DFT results

r2SCAN+rVV10 run on pseudomorphic Pt film on the bare cubic TaN(100) surface finished: film strain from lattice mismatch, own FCC (100) reference (+ = tensile, − = compressive) = 11.8 %, misfit strain εm, bcc (100) reference at equal volume per atom (tensile positive) = -0.4 %